Si on the Hf sublattice paired with a missing O atom at the 180° ferroelectric domain wall on (010) in polar orthorhombic (Pca2₁) Hf0.5Zr0.5O2, with the tetragonal pattern reversed and the polar layers in register, which is locally Pbca, cations ordered in planes that alternate along c, charge 0, defect at (0, 0, 0) and (0.25, -0.25, 0.25) of the non-polar parent's cell, 3-fold O site, one defect per 53 Å² of wall by r²SCAN+rVV10 → shortest bond of Si (at its best place at the wall) 1.67 Å, Bader charge of Si (at its best place at the wall) 3.30 e, shortest bond of Si (in its preferred domain) 1.67 Å, Bader charge of Si (in its preferred domain) 3.30 e
Si_Hf at the 180° domain wall on (010) in polar orthorhombic HfO2 (space group Pca2_1), tetragonal mode preserved across the wall, polar layers in registry, charge state 0, defect at (0, 0, 0) in the nonpolar parent cell, one defect per 53 Å² of wall by r²SCAN+rVV10 → shortest bond of Si (at its best place at the wall) 1.67 Å, Bader charge of Si (at its best place at the wall) 3.30 e, shortest bond of Si (in its preferred domain) 1.75 Å, Bader charge of Si (in its preferred domain) 3.29 e